Calculated properties

Zr impurity at the Sigma 11 (113) symmetric tilt boundary about [1-10] in fcc Rh, substituted for the most compressed Rh atom, one solute atom per 0.84 nm² of grain boundary by r²SCAN (remark: this method missed its lab check) → segregation energy from substitutional solution in bulk rhodium (negative when the solute is bound) 0.04 eV